Calculated properties

HSEsol run on NiCu4Al2 in R-3m finished: cell volume per atom = 12 Å3/atom
r²SCAN run on Ag5Sc in C2/m, ε_biax = +2% in the (010) plane (remark: doubtful) finished: energy relative to the unstrained structure = 1.692 meV per atom
r²SCAN run on K5CuO2Te in P4/mmm finished: elastic stiffness constant C33 = 50.86 GPa, elastic stiffness constant C44 = 8.03 GPa, Hill-averaged Poisson ratio = 0.302, aggregate compressional wave velocity V_P = 3.893 km/s, S-wave velocity of the polycrystalline material = 2.073 km/s, Θ_D (elastic) = 225.1 K
HSE06 run on HfRb4S4 in I-42m, at 1 GPa finished: cell volume per atom = 40 Å3/atom
r²SCAN run on V2CSn in Ama2 finished: calculated VBM–CBM gap = 0.0 eV
HSE06 run on Ga4Y3GdO12 in Pm finished: electron effective mass m* = 0.44 m_e
r2SCAN+rVV10 run on AlGaScN3 in P3m1 finished: electron effective mass m* = 0.50 m_e
PBEsol+U run on NbFeBiSrO6 in R3, (0001) plane strained biaxially by -2.25%, remaining dimensions unchanged finished: total magnetic moment per atom = 0.4 μ_B/atom
mBEEF run on SrCsP in P4/nmm finished: directionally averaged hole effective mass (harmonic mean) = 1.202 m_e
B3PW91 run on CeRbS2 in R-3m, shear strain of +6.75% between the [11-20] and [0001] directions (remark: doubtful) finished: calculated VBM–CBM gap = 2.7 eV
DD-RSH-CAM+SOC run on C14H10Ga2Cl4O4 in P-1 finished: calculated VBM–CBM gap = 5.8 eV
r2SCAN+rVV10 run on Ni3Pt4Os in I4/mmm finished: total magnetic moment per atom = 0.5 μ_B/atom